The reaction O-H* + Hf(NMe2)4 → O-Hf(NMe2)3* + HNMe2 (Hf(NMe2)4 = tetrakis(dimethylamido)hafnium) at a full inhibitor layer of trimethoxy(phenyl)silane (bound by SiPh(OMe)3 + H* → SiC8H11O2* + CH4O; 2.1 per nm²), less one molecule per cell, on amorphous SiO2 with 4.1 OH per nm² (1.45 nm² cell, gas at 10 Pa) was studied in transition-state theory on optB88-vdW//r²SCAN+rVV10 (remark: not checked against measurements; a higher saddle may lie on the way; an unconfirmed saddle; one patch of a glass that a learned potential made; the reference layer relaxed to a lower form; the slab has a lower form; with estimated vibrations), where its lg(r_net / s⁻¹) per site, competing pathways excluded, T = 150 °C equals 4.1, its lg(r_net / s⁻¹) per site, competing pathways excluded, T = 250 °C equals 4.1 and its lg(r_net / s⁻¹) per site, competing pathways excluded, T = 350 °C equals 3.9.